WC gives LaNiAs2 (space group P4/nmm) a mean density of states in a window of roughly ±0.2 eV centred on E_F of 0.731 states/eV per atom. r2SCAN+rVV10 predicts that the (110) surface of Ti2CrRh (space group P4/mmm) (6.4 Å film) has a mean density of states in a window of roughly ±0.2 eV centred on E_F of 0.776 states/eV per atom, a spin polarization near the Fermi level of -51.30 % and a largest atomic spin magnetic moment of 3.115 μB.